DFT-r2SCAN predicts that the neutral N vacancy in HfZr$_4$N$_5$ (I4/m, no. 87) (nitrogen-rich environment) has a ΔE$_f$ of 3.45 eV.

DFT-r2SCAN predicts that a neutral C vacancy in Mo2BC (Cmcm) (C-rich) has a ΔE$_f$ of -0.02 eV.

DFT-r2SCAN gives a neutral Ga vacancy in wurtzite GaP (P63mc) (Ga-rich) a ΔE$_f$ of 4.66 eV.

DFT-r2SCAN gives the neutral Mg vacancy in Mg$_3$Ir$_2$In$_2$ (R$\bar{3}$m, no. 166) (magnesium-rich environment) a ΔE$_f$ of 1.00 eV.

r2SCAN+rVV10 gives a neutral Ga vacancy in defect chalcopyrite ZnGa2Te4 (I-4) (Ga-rich) a ΔE$_f$ of 2.33 eV.

DFT-r2SCAN gives the neutral In vacancy in MgPdIn$_4$ (I4/mcm, no. 140) (indium-rich environment) a ΔE$_f$ of 0.77 eV.

DFT-r2SCAN gives the neutral O vacancy in ZrSn$_2$O$_6$ (P$\bar{3}$1m, no. 162) (oxygen-rich environment) a ΔE$_f$ of 4.46 eV.

r2SCAN+rVV10 gives the neutral Te vacancy in Sc$_6$Bi$_5$Te (C2/m, no. 12) (tellurium-rich environment) a ΔE$_f$ of 4.23 eV.